Simulation summary

Task: estimate the r²SCAN result for Ga$_4$PdRhSc$_2$ (space group No. 38).
Answer: minimum Rh–Ga interatomic distance 2.53 Å, minimum Pd–Ga interatomic distance 2.55 Å, minimum Sc–Rh interatomic distance 2.75 Å and minimum Sc–Pd interatomic distance 2.78 Å

Q: What does r2SCAN+U give for Ru$_2$NiTlO$_8$ (space group No. 12)?
A: The EFG V$_{zz}$ (Ru) is -2.84 ×10²¹ V/m², the EFG asymmetry parameter η at the Ru site is 0.51, the modulus of the ruthenium nuclear quadrupole coupling e²Qq/h is 31.5 MHz and the maximum ruthenium nuclear quadrupole resonance (NQR) frequency is 9.05 MHz.

Q: What does r²SCAN give for ReAg$_3$Br$_2$F$_6$ (space group No. 12)?
A: The minimum Re–F interatomic distance is 1.89 Å and the minimum Ag–Br interatomic distance is 2.59 Å.

Q: What does r2SCAN+rVV10 give for Bi$_4$In$_3$Ba (space group No. 12)?
A: The volume-normalised absorption cross-section of a small spherical particle in water over 400–700 nm is 13 μm²/μm³ and the volume-normalised absorption cross-section of a small spherical particle in water over 700–1350 nm is 3.5 μm²/μm³.